CCSD(T)//ωB97X-D3(BJ) predicts that the gas-phase dissociative electron attachment e⁻ + ZrCpBr2 → ZrBr2⁻ + Cp (remark: not checked against measurements; a ground state's spin is unsure) has a thermochemical onset at 0 K of 3.28 eV.
PBE0-D3(BJ)//ωB97X-D3(BJ) gives the gas-phase ion-pair formation e⁻ + GaMe3(py) → GaMe2(py)⁺ + CH3⁻ + e⁻ (py: pyridine) (remark: not checked against measurements) a thermochemical onset at 0 K of 7.78 eV.